DFT results

crystal, space group, case, method, remark, result
tetragonal CsO₄Br(001) surface, I4₁/amd, 14.8 Å thick layer, HSE06, -, computed E_g 5.88 eV
NbPtGe, P-6m2, "(11-20) surface, 10.8 Å film", r²SCAN, -, mean nearest-neighbour distance 2.590 Å; geometric slab thickness excluding atomic radii 8.980 Å; minimum nearest-neighbour distance 2.459 Å
tetragonal CoPtNi₃Al₅, P4mm, "substitutional Hg impurity at the Al site (site 5 of 5), site fraction 1/20", r²SCAN, -, DOS within ~0.4 eV of E_F 0.452 states/eV per atom
monoclinic Pd₂InF₈, C2/m, "neutral F monovacancy (site 3 of 3), 33-atom simulation cell, with respect to the elemental phases", HSE06, doubtful: it includes the strain energy of another functional's geometry, E_f 2.16 eV